DFT results

Calculations on MgZrZn2 (110) (space group P4/mmm, tetragonal) (film thickness 8.7 Å) with r2SCAN meta-GGA yield a mean distance to the closest neighbouring atom of 2.801 Å, a height difference between the highest and lowest nuclei in the film of 7.187 Å and a shortest interatomic distance of 2.779 Å.
Calculations on HfNb2B4 (100) (space group Immm, orthorhombic) (film thickness 7.9 Å) with r2SCAN meta-GGA yield a mean distance to the closest neighbouring atom of 2.046 Å, a height difference between the highest and lowest nuclei in the film of 6.447 Å and a shortest interatomic distance of 1.748 Å.
Calculations on NiGe (001) (space group P4/nmm, tetragonal) (film thickness 4.8 Å) with r2SCAN meta-GGA yield a mean distance to the closest neighbouring atom of 2.326 Å, a height difference between the highest and lowest nuclei in the film of 3.154 Å and a shortest interatomic distance of 2.326 Å.
With r2SCAN meta-GGA, we obtain for VCr (001) (space group Imma, orthorhombic) (film thickness 8.3 Å) a mean distance to the closest neighbouring atom of 2.432 Å, a height difference between the highest and lowest nuclei in the film of 6.314 Å and a shortest interatomic distance of 2.384 Å.
Calculations on TiNbV (110) (space group P4/nmm, tetragonal) (film thickness 4.5 Å) with r2SCAN meta-GGA yield a mean distance to the closest neighbouring atom of 2.455 Å, a height difference between the highest and lowest nuclei in the film of 2.213 Å and a shortest interatomic distance of 2.212 Å.
With r2SCAN meta-GGA, we obtain for the (010) surface of Ca2Zn3Al (space group Cm) (8.9 Å film) a mean distance to the closest neighbouring atom of 2.739 Å, a height difference between the highest and lowest nuclei in the film of 6.869 Å and a shortest interatomic distance of 2.562 Å.
With HSE06 hybrid DFT, we obtain for FrK2NbO4 (100) (space group I-42m, tetragonal) (film thickness 13.0 Å) a mean distance to the closest neighbouring atom of 2.193 Å, a height difference between the highest and lowest nuclei in the film of 11.46 Å and a shortest interatomic distance of 1.824 Å.
Calculations on ScAgTe2 (11-20) (space group R3m, rhombohedral) (film thickness 8.4 Å) with HSE06 hybrid DFT yield a mean distance to the closest neighbouring atom of 2.782 Å, a height difference between the highest and lowest nuclei in the film of 6.974 Å and a shortest interatomic distance of 2.751 Å.
Calculations on Ge9C (010) (space group Cm, monoclinic) (film thickness 3.9 Å) with r2SCAN meta-GGA yield a mean distance to the closest neighbouring atom of 2.213 Å, a height difference between the highest and lowest nuclei in the film of 2.934 Å and a shortest interatomic distance of 1.879 Å.
With GGA-PBEsol, we obtain for Ti3Sn2N5 (100) (space group C2/m, monoclinic) (film thickness 20.0 Å) a mean distance to the closest neighbouring atom of 2.003 Å, a height difference between the highest and lowest nuclei in the film of 22.36 Å and a shortest interatomic distance of 1.863 Å.
Calculations on Ta2MoFe (110) (space group Fm-3m, cubic) (film thickness 8.8 Å) with r2SCAN meta-GGA yield a mean distance to the closest neighbouring atom of 2.608 Å, a height difference between the highest and lowest nuclei in the film of 6.611 Å and a shortest interatomic distance of 2.516 Å.
With GGA-PBEsol, we obtain for the (010) surface of Cr5NiS8 (space group P-1) (10.3 Å film) (remark: not the ground state; doubtful) a mean distance to the closest neighbouring atom of 2.170 Å, a height difference between the highest and lowest nuclei in the film of 9.699 Å and a shortest interatomic distance of 2.079 Å.
With r2SCAN meta-GGA, we obtain for the (10-10) surface of Cd6Se5Te (space group P31m) (13.1 Å film) a mean distance to the closest neighbouring atom of 2.633 Å, a height difference between the highest and lowest nuclei in the film of 11.42 Å and a shortest interatomic distance of 2.570 Å.
Calculations on ordered Ba0.5Sr1.5Cu (110) (space group C2/m, monoclinic) (film thickness 12.5 Å) with r2SCAN meta-GGA yield a mean distance to the closest neighbouring atom of 2.889 Å, a height difference between the highest and lowest nuclei in the film of 11.74 Å and a shortest interatomic distance of 2.362 Å.
Calculations on Cs2PoCl2Br4 (101) (space group I4/mmm, tetragonal) (film thickness 12.5 Å) with HSE06 hybrid DFT yield a mean distance to the closest neighbouring atom of 2.918 Å, a height difference between the highest and lowest nuclei in the film of 9.720 Å and a shortest interatomic distance of 2.595 Å.
With r2SCAN meta-GGA, we obtain for TaNb2W2Mo (010) (space group Cmmm, orthorhombic) (film thickness 11.4 Å) a mean distance to the closest neighbouring atom of 2.739 Å, a height difference between the highest and lowest nuclei in the film of 9.246 Å and a shortest interatomic distance of 2.673 Å.
With r2SCAN meta-GGA, we obtain for HgZn2O3 (010) (space group Fdd2, orthorhombic) (film thickness 10.2 Å) a mean distance to the closest neighbouring atom of 1.939 Å, a height difference between the highest and lowest nuclei in the film of 8.615 Å and a shortest interatomic distance of 1.853 Å.
With r2SCAN meta-GGA, we obtain for Zr2CoGe2 (010) (space group C2/m, monoclinic) (film thickness 5.9 Å) a mean distance to the closest neighbouring atom of 2.486 Å, a height difference between the highest and lowest nuclei in the film of 4.396 Å and a shortest interatomic distance of 2.230 Å.
Calculations on the (001) surface of TmAgSe2 (space group P212121) (6.8 Å film) with GGA-PBEsol yield a mean distance to the closest neighbouring atom of 2.577 Å, a height difference between the highest and lowest nuclei in the film of 6.479 Å and a shortest interatomic distance of 2.495 Å.
Calculations on Nb3W3Mo2 (010) (space group Immm, orthorhombic) (film thickness 9.0 Å) with r2SCAN meta-GGA yield a mean distance to the closest neighbouring atom of 2.697 Å, a height difference between the highest and lowest nuclei in the film of 6.965 Å and a shortest interatomic distance of 2.650 Å.
Calculations on YHf4Co5 (110) (space group P4/mmm, tetragonal) (film thickness 8.9 Å) with r2SCAN meta-GGA yield a mean distance to the closest neighbouring atom of 2.626 Å, a height difference between the highest and lowest nuclei in the film of 7.442 Å and a shortest interatomic distance of 2.527 Å.
Calculations on the (10-10) surface of FePt2 (space group P-62m) (19.1 Å film) with r2SCAN meta-GGA yield a mean distance to the closest neighbouring atom of 2.611 Å, a height difference between the highest and lowest nuclei in the film of 17.40 Å and a shortest interatomic distance of 2.527 Å.
Calculations on Nb2Co (101) (space group I4/mcm, tetragonal) (film thickness 9.6 Å) with r2SCAN meta-GGA yield a mean distance to the closest neighbouring atom of 2.497 Å, a height difference between the highest and lowest nuclei in the film of 8.121 Å and a shortest interatomic distance of 2.391 Å.
Calculations on ZrNbW2N4 (11-20) (space group P-6m2, hexagonal) (film thickness 5.9 Å) with r2SCAN meta-GGA yield a mean distance to the closest neighbouring atom of 2.046 Å, a height difference between the highest and lowest nuclei in the film of 4.620 Å and a shortest interatomic distance of 1.964 Å.
With r2SCAN meta-GGA, we obtain for the (101) surface of MoRh3Zn2 (space group P4/mmm) (10.9 Å film) a mean distance to the closest neighbouring atom of 2.560 Å, a height difference between the highest and lowest nuclei in the film of 10.16 Å and a shortest interatomic distance of 2.530 Å.
With r2SCAN meta-GGA, we obtain for the (110) surface of Sc2RuCo (space group Fm-3m) (6.6 Å film) a mean distance to the closest neighbouring atom of 2.671 Å, a height difference between the highest and lowest nuclei in the film of 4.464 Å and a shortest interatomic distance of 2.591 Å.
Calculations on the (100) surface of WFe2Ni (space group I-4m2) (7.2 Å film) with r2SCAN meta-GGA yield a mean distance to the closest neighbouring atom of 2.493 Å, a height difference between the highest and lowest nuclei in the film of 5.726 Å and a shortest interatomic distance of 2.437 Å.
Calculations on KTe (11-20) (space group P6_3/mmc, hexagonal) (film thickness 11.1 Å) with HSE06 hybrid DFT yield a mean distance to the closest neighbouring atom of 3.126 Å, a height difference between the highest and lowest nuclei in the film of 8.445 Å and a shortest interatomic distance of 2.793 Å.
Calculations on VW8 (110) (space group I4/mmm, tetragonal) (film thickness 13.3 Å) with r2SCAN meta-GGA yield a mean distance to the closest neighbouring atom of 2.676 Å, a height difference between the highest and lowest nuclei in the film of 10.98 Å and a shortest interatomic distance of 2.644 Å.
With r2SCAN meta-GGA, we obtain for the (110) surface of TiW3 (space group Fm-3m) (11.1 Å film) a mean distance to the closest neighbouring atom of 2.686 Å, a height difference between the highest and lowest nuclei in the film of 9.014 Å and a shortest interatomic distance of 2.625 Å.
Calculations on the (001) surface of Pt2Cu (space group Pnma) (4.1 Å film) with r2SCAN meta-GGA yield a mean distance to the closest neighbouring atom of 2.575 Å, a height difference between the highest and lowest nuclei in the film of 2.626 Å and a shortest interatomic distance of 2.535 Å.
With r2SCAN meta-GGA, we obtain for MgPdGa (10-10) (space group P-62m, hexagonal) (film thickness 21.3 Å) a mean distance to the closest neighbouring atom of 2.650 Å, a height difference between the highest and lowest nuclei in the film of 19.30 Å and a shortest interatomic distance of 2.543 Å.